Task: estimate the r2SCAN+rVV10 result for Ag2CdSnSe3S in Cm.
Answer: shear modulus μ 12 GPa and Young modulus 33 GPa

Q: What does DFT (r2SCAN) give for hexagonal Al1 B1 Ba1 F2 O3 in P-62c?
A: The shear modulus μ is 43 GPa and the Young modulus is 109 GPa.

Q: What does DFT (r2SCAN) give for tetragonal Mn6AlSi (manganese aluminum silicide) in P4/mmm?
A: The shear modulus μ is 87 GPa and the Young modulus is 213 GPa.

Q: What does DFT (r2SCAN) give for monoclinic KNb3O8 (potassium niobium oxide) in P21/c?
A: The shear modulus μ is 45 GPa and the Young modulus is 115 GPa.